Calculated properties

crystal  symmetry  method  result
Ho2Rh3Sn5  Cmc21  r2SCAN  Drude plasma frequency 3.22 eV; root-mean-square Fermi velocity 4.55 ×10⁵ m/s; resistivity–mean free path product (ρλ) 23.0 ×10⁻¹⁶ Ω m²; plasma frequency along the direction where it is lowest 1.43 eV; largest principal plasma frequency 4.88 eV; ρλ product along the best axis 10.6 ×10⁻¹⁶ Ω m²
C2ClN2NiRb  I4/mmm  r2SCAN  effective mass of electrons in the (001) plane 25 m_0; effective mass of electrons along the crystallographic c axis 2.8 m_0
AmH9Re  P63/mmc  r2SCAN shifted to the HSE06 gap  zero-frequency electronic refractive index 2.44; high-frequency relative permittivity 5.97; refractive index n (λ = 589 nm) 2.08; birefringence in the long-wavelength limit 0.213; Δn(589 nm) 0.718; optical absorption edge at 1 μm⁻¹ (direct transitions only) 1.35 eV
As4Ca2MgNi3  P-4m2  r2SCAN  reflectivity at 450 nm 35 %; reflectivity at 550 nm 27 %; reflectivity at 633 nm 31 %; reflectivity at 650 nm 36 %
CsSe5TiU  Pmma  r2SCAN+rVV10  modulus of the U atomic spin moment with SO coupling 1.75 μB; modulus of the Ti atomic spin moment with SO coupling 0.11 μB; net spin moment with SOC 1.85 μB per formula unit
LiPaSe3Tl  P21/m  r2SCAN+rVV10  computed bandgap energy 0.66 eV
Ni3O8Zn2  C2/m  r2SCAN+U  incompressibility 172 GPa
CaO12Pu3Rb2  C2  r2SCAN  distance between the nearest plutonium and oxygen atoms 1.83 Å; distance between the nearest calcium and oxygen atoms 2.30 Å; distance between the nearest rubidium and oxygen atoms 3.06 Å
Cl6InRb2Tl3  C2/m  r2SCAN+rVV10  effective mass of electrons along the crystallographic c axis 0.33 m_0; electron effective mass along [010] 0.37 m_0; electron effective mass m* parallel to the reciprocal axis a* 3.0 m_0
Cs2NaTiOF5  I4mm  r2SCAN  computed direct gap E_g^dir 4.45 eV
Br6CeInSr  P-31c  r2SCAN+U  Ce 5d orbital occupancy per atom 1.6; Ce 4f orbital occupancy per atom 1.2; occupied Ce 4f band centre relative to the VBM -0.13 eV; In 5s orbital occupancy per atom 2.0; occupied In 5s band centre relative to the VBM -2.38 eV; In 5p orbital occupancy per atom 0.7
AuNi2Se3  P-3m1  r2SCAN  ε_2^inter(3 eV) 11; ε_2^inter(5 eV) 5.6
RbInO2  R-3m  r2SCAN shifted to the HSE06 gap  optical absorption edge at 1 μm⁻¹ (direct transitions only) 3.91 eV; computed onset–gap separation (E_onset − E_gap) 0.29 eV; optical absorption edge at 10 μm⁻¹ (direct transitions only) 4.64 eV; α at 589 nm (direct transitions only) 0.00 per μm; maximum theoretical PV efficiency for a 0.5-micrometer-thick absorber (direct absorption only) 0.1 %
Ge4La3Mg4  Immm  r2SCAN  Fermi-level DOS projected onto La 5d orbitals (per eV per La atom) 0.97; Fermi-level DOS projected onto La 4f orbitals (per eV per La atom) 0.072; Fermi-level DOS projected onto Ge 4s orbitals (per eV per Ge atom) 0.010; Fermi-level DOS projected onto Ge 4p orbitals (per eV per Ge atom) 0.13
Ba2LaSe5Zn  Cmc21  HSE06  computed bandgap energy 0.92 eV
KO4Pt2Rb  Amm2  r2SCAN shifted to the HSE06 gap  optical absorption edge at 10 μm⁻¹ (direct transitions only) 1.41 eV; maximum theoretical PV efficiency for a 0.5-micrometer-thick absorber (direct absorption only) 33.1 %